Formula & Space group & System & Functional & Remark & Formation energy from the elements [eV per atom] & experimental value \\
\hline
In$_{2}$Sb$_{2}$S$_{3}$Te$_{3}$ & Pm, no. 6 & - & SevenNet-0 (machine-learned potential) & doubtful: it includes the strain energy of another functional's geometry & -0.28 & - \\
RuIrCu & P4/nmm, no. 129 & - & MACE-MPA-0 (machine-learned potential) & - & 0.04 & - \\
Sr$_{2}$Ag$_{4}$TeS$_{3}$ & Amm2, no. 38 & - & BEEF-vdW & - & -0.79 & - \\
SC16 gallium monoarsenide & - & - & MS2 & doubtful: it includes the strain energy of another functional's geometry & -0.21 & GaAs (F-43m): formation enthalpy = -17 kcal/mol (298 K) \\
ordered Ba$_{0.75}$Sr$_{0.25}$O$_{2}$ & Immm, no. 71 & - & r2SCAN & - & -2.07 & - \\
Sr4Cu4Si3Ge5 & Cm & - & BLYP & doubtful: it includes the strain energy of another functional's geometry & -0.32 & - \\
ZrNbMoIr & F$\bar{4}$3m, no. 216 & - & PET-OMat-S (machine-learned potential) & - & -0.43 & - \\
Mo$_{3}$S$_{4}$Te$_{2}$ & Cm, no. 8 & - & optB86b-vdW & doubtful: it includes the strain energy of another functional's geometry & -0.76 & - \\
SrS$_{2}$O$_{6}$ (strontium dithionate) & R3, no. 146 & freestanding sheet, 1 layer & r2SCAN+D3(BJ) & - & -1.88 & - \\
1T-tantalum carbosulfide & P$\bar{3}$m1, no. 164 & - & rVV10 & - & -0.99 & - \\
SrNiS$_{3}$ & P6$_{3}$/mmc, no. 194 & - & r2SCAN & - & -1.03 & - \\
Mn2NiAl3 & P4/mmm & - & r2SCAN & - & -0.44 & - \\
SrMgBiI & R$\bar{3}$m, no. 166 & freestanding sheet, 1 layer & SevenNet-0+D3(BJ) (machine-learned potential) & - & -1.07 & - \\
Zr3SSe3Te2 & Cm & - & rev-vdW-DF2 & - & -1.26 & - \\
ordered Ta$_{0.5}$Nb$_{0.5}$P & C2, no. 5 & - & r2SCAN & - & -1.06 & - \\
CsLu$_{2}$Br$_{7}$ & Cmmm, no. 65 & - & r2SCAN & - & -2.17 & - \\